DFT results

According to r²SCAN+rVV10, BaAg2SiS4 (space group I222) has a static ε<sub>r</sub> of 10. At the r2SCAN meta-GGA level, SnVO<sub>4</sub> (space group Cmmm) shows a computed E<sub>g</sub> of 0.6 eV. At the Boltzmann equation in r²SCAN+rVV10, with Pb's mass set to 118.7 level, In2PbTe (space group I-42d) (temperature: 300, mass of: Pb, mass: 118.7) shows an average frequency-normalised phonon broadening at room temperature from Boltzmann transport in r2SCAN with a modified mass for one element of 3.84 %, a relative coherence contribution to the lattice thermal conductivity at room temperature (BTE, r2SCAN, one element's mass changed) of 7.17 %, a four-phonon scattering fraction for heat-carrying modes at room temperature from the Boltzmann transport equation with r2SCAN and an altered atomic mass for one element of 34.9 % and a phonon mean free path at 50% cumulative lattice thermal conductivity at room temperature (BTE, r2SCAN, one element's mass changed) of 31.6 nm. According to r²SCAN+rVV10, PtSiSb (space group Pbca) has a shear modulus of elasticity of 88 GPa and a Young's modulus E of 218 GPa. At the r2SCAN meta-GGA level, Tm2Zn17 (space group R-3m) shows a plasma energy ħω_p (r2SCAN) of 4.51 eV, a r2SCAN square-wire resistivity ρ (w = 8 nm, T = 300 K) of 37.3 μΩ·cm, a phonon-limited resistivity at 77 K from the Ziman formula (r2SCAN) of 3.16 μΩ·cm, a Drude relaxation time at room temperature (r2SCAN) of 14.0 fs, a r2SCAN relative temperature coefficient of the electron-phonon resistivity, d(ln ρ)/dT, at room temperature of 0.352 % per K and a r2SCAN electrical resistivity anisotropy ratio (max/min) of 1.14. According to r²SCAN, from the optical spectrum, TmCoSi2 (space group Cmcm) has a plasma frequency of the Drude term of 4.87 eV. According to HSE06 hybrid DFT, SrHfSiO<sub>5</sub> (space group C2/c) has a computed E<sub>g</sub> of 6.5 eV. At the r2SCAN meta-GGA level, Ti<sub>5</sub>Si<sub>3</sub> (space group P6<sub>3</sub>/mcm) shows a mean imaginary relative permittivity ε″ due to interband transitions in the 800–2500 nm range of 33.3, an average 700–1350 nm optical absorption per particle volume for a small spherical nanoparticle in water of 4.1 μm² per μm³ and an average 400–700 nm optical absorption per particle volume for a small spherical nanoparticle in water of 16.2 μm² per μm³. At the r2SCAN meta-GGA level, Ca2PF (space group R-3m) shows a ΔE<sub>f</sub> of -2.2 eV per atom. According to a photodiode's simulation (drift-diffusion, with HSE06's gap and AMSET on r²SCAN's bands), Mg<sub>3</sub>ZnS<sub>4</sub> (space group P-43m) (remark: for evenly absorbed light, since the calculation absorbs none) has a photodiode 3 dB bandwidth of 1.21 GHz and a saturation photocurrent per unit area of 160.3 A/cm². At the Boltzmann equation in r²SCAN+U+rVV10 level, CuMnCl<sub>3</sub> (space group R-3) (remark: without scattering by spins) shows a smallest principal value of the lattice thermal conductivity tensor at room temperature from the Boltzmann transport equation with r²SCAN+U of 0.82 W/m·K, a lattice thermal conductivity anisotropy κ<sub>max</sub>/κ<sub>min</sub> at room temperature (r2SCAN+U, BTE) of 2.80 and an orientation-averaged phonon thermal conductivity at room temperature calculated with vdW-corrected r²SCAN+U of 1.79 W/m·K. At the r²SCAN, from the optical spectrum level, Sc<sub>4</sub>ZrN<sub>4</sub> (space group I4/m) shows a plasma frequency of the Drude term of 3.33 eV.